First-principles data

| Compound | Symmetry | System | Theory | Remark | Electron work function [eV] |
|---|---|---|---|---|---|
| hexagonal CaHg₂(11-20) | P6/mmm, #191 | 7.3 Å thick layer | r2SCAN | - | 3.77 |
| ZrAuGa | - | (110) film, about 13 Å thick, with Al for the outermost Ga | HSE06 | doubtful: this k-mesh is coarse for a metal | 4.00 |
| tetragonal Ti₂TaFe(110) | P4/mmm, #123 | 8.4 Å thick layer | HSE06 | - | 4.36 |
| Co | - | (0001) film, about 10 Å thick, with Ir for the outermost Co | r2SCAN | - | 5.30 |
| orthorhombic Ti₅As₂S(010) | Pbam, #55 | 15.1 Å thick layer | rMS-RPBEl | - | 3.49 |
| tetragonal Hf₄CoAg(101) | P4/mmm, #123 | 9.1 Å thick layer | HSE06 | doubtful | 3.15 |
| monoclinic V₂Te₃ | C2/m, #12 | freestanding sheet, 2 ML | r2SCAN+D3(BJ) | - | 4.70 |
| Ba₃SnCl₂ | - | (010) thin film, with a thickness of about 10 Å, orientation given in the ordered crystal's own axes | v2-sregTM | - | 2.33 |
| trigonal HfZrO(11-20) | P3m1, #156 | 6.5 Å thick layer | HSE06 | - | 2.83 |
| tetragonal LaCu₂P₂(100) | I4/mmm, #139 | 7.7 Å thick layer | HSE06 | - | 4.19 |
| hexagonal Ca₃NiAl₃Si₂(10-10) | P-62m, #189 | 5.9 Å thick layer | BLYP | - | 2.39 |
| tetragonal CaNiSi₃(100) | I4mm, #107 | 6.1 Å thick layer | r2SCAN | - | 4.08 |
| tetragonal Sc₅Co₄Ga(101) | P4/mmm, #123 | 9.2 Å thick layer | r2SCAN | doubtful | 3.64 |
| monoclinic TaMo₂Si₆(100) | C2/m, #12 | 17.8 Å thick layer | PBEsol | - | 4.87 |
| monoclinic La₃Co₂Ni₄(010) | C2/m, #12 | 4.0 Å thick layer | r2SCAN | - | 3.16 |
| orthorhombic GeSSe | Pmm2, #25 | freestanding sheet, 3 ML | optB88-vdW | doubtful | 4.52 |